When an O vacancy with added 2 H near the interface of SiO2 on Si(001) (model 3) (at a depth of 0.3 Å in the Si from interface 1) is calculated with DFT-r2SCAN (remark: one site in one model; one charge is only metastable; the same calculation in HSE06 missed its lab check), the Fermi energy relative to the Si VBM at which charge states +2 and +1 are equally stable is -0.04 eV, the Fermi energy relative to the Si VBM at which charge states +2 and 0 are equally stable is -0.81 eV and the Fermi energy relative to the Si VBM at which charge states +1 and 0 are equally stable is -1.59 eV.